Simulation summary

At the DFT (r2SCAN) level, polar orthorhombic (Pca21) Hf0.5Zr0.5O2 with La on 3.12% of the cation sites and H on 1.56% of the anion sites (stress-free, one quasi-random Zr16Hf15LaO63H cell, single domain, axis 1 the long one and 3 along the polarization as counted from fluorite) (remark: not checked against measurements) shows an elastic tensor component C11 of 353 GPa, an elastic tensor component C22 of 390 GPa, an elastic tensor component C33 of 381 GPa, an elastic tensor component C23 of 128 GPa, an elastic tensor component C13 of 104 GPa and an elastic tensor component C12 of 137 GPa.

At the DFT-PBEsol level, Y- and Cl-doped o-Hf0.5Zr0.5O2 (Pca2₁), Y on 6.25% of cation sites and Cl on 3.12% of anion sites (at zero stress, single quasirandom Hf15Zr15Y2O62Cl2 supercell without domain walls, tensor axes: 1 long axis, 3 along P (P = 0 in fluorite)) (remark: not checked against measurements) shows an elastic tensor component C11 of 353 GPa, an elastic tensor component C22 of 350 GPa, an elastic tensor component C33 of 343 GPa, an elastic tensor component C23 of 117 GPa, an elastic tensor component C13 of 103 GPa and an elastic tensor component C12 of 138 GPa.